Relaxed structures from a DFT study of Te on Se's site in free-standing monolayer 1T-PtSe2

They can include metastable forms and reference structures, such as a clean host or a free molecule. Learned potentials proposed many of the starting structures, and made any amorphous part.

A slab (Pt25Se49Te, charge +1, net moment 1 μB), relaxed in HSE06:
75
Lattice="18.4601 0 0 -9.23 15.9869 0 0 0 19" pbc="T T F"
Se 5.522 1.063 8.106
Se 9.224 1.061 8.085
Se 12.926 1.062 8.092
Se 16.627 1.075 8.15
Se 0 4.251 8.147
Se 3.702 4.272 8.077
Se 7.383 4.256 8.068
Se 11.073 4.259 8.066
Se 14.751 4.274 8.068
Se -1.842 7.462 8.089
Se 1.84 7.462 8.087
Se 5.543 7.462 8.057
Se 9.235 7.457 8.051
Se 12.922 7.466 8.065
Se -3.691 10.667 8.083
Se -0.004 10.664 8.085
Se 3.688 10.662 8.074
Se 7.385 10.654 8.057
Se 11.081 10.662 8.067
Se 9.228 13.844 8.079
Se -5.543 13.871 8.106
Se -1.852 13.86 8.093
Se 1.841 13.858 8.086
Se 5.535 13.862 8.09
Se 1.822 1.08 8.166
Pt 3.689 0.001 9.434
Pt 7.382 0 9.4
Pt 11.075 -0.001 9.392
Pt 5.545 3.201 9.394
Pt 9.231 3.195 9.38
Pt 12.918 3.198 9.386
Pt 16.587 3.214 9.44
Pt -3.696 6.4 9.383
Pt 0.004 6.402 9.411
Pt 3.704 6.407 9.379
Pt 7.392 6.393 9.361
Pt 11.079 6.392 9.365
Pt -5.536 9.592 9.377
Pt -1.846 9.596 9.39
Pt 1.847 9.597 9.385
Pt 5.543 9.589 9.365
Pt 9.235 9.584 9.36
Pt -3.693 12.792 9.399
Pt -0.002 12.791 9.393
Pt 3.69 12.787 9.387
Pt 7.38 12.772 9.38
Pt 11.077 12.779 9.393
Pt 5.536 15.98 9.414
Pt 1.876 3.222 9.455
Pt 9.225 15.948 9.457
Se 3.73 2.137 10.737
Se 7.394 2.135 10.698
Se 11.076 2.132 10.693
Se 14.742 2.127 10.723
Se 5.554 5.34 10.681
Se 9.236 5.33 10.674
Se 12.921 5.33 10.686
Se -1.856 5.356 10.721
Se 1.877 5.37 10.72
Se -3.693 8.527 10.69
Se 0.005 8.538 10.698
Se 3.704 8.534 10.682
Se 7.393 8.52 10.664
Se 11.078 8.519 10.673
Se -5.536 11.712 10.696
Se -1.844 11.722 10.697
Se 1.848 11.722 10.692
Se 5.537 11.708 10.682
Se 9.229 11.701 10.68
Se -7.369 14.881 10.737
Se -3.682 14.915 10.714
Se 0.003 14.921 10.698
Se 3.685 14.911 10.7
Se 7.365 14.871 10.722
Te 0.005 2.126 10.949
